Ag2 Sb4 Sr3 Zn2 [P-3m1], +4.5% shear, axes [1-100] and [0001] by DFT (r2SCAN) → nearest-neighbor distance averaged over all atoms 2.918 Å, shortest center-to-vertex distance in the Sr coordination polyhedron 3.373 Å, distance from strontium to the furthest atom in its first coordination sphere 3.852 Å
C26H34N4 [P-1] by HSE06+D3 → computed band gap 2.5 eV
Ni3Se [Cmcm], on the lattice of Pd3Se by DFT-PBEsol → nearest-neighbor distance averaged over all atoms 2.347 Å, ⟨d⟩ from the Ni site to its 2 NNs 2.438 Å
Cr1 Ni6 Pt1 [P4/mmm] by DFT (r2SCAN) → mean density of states in a window of roughly ±0.4 eV centred on EF 1.196 states/eV per atom, near-EF spin polarization -37.58 %, maximum local spin moment 2.799 Bohr magnetons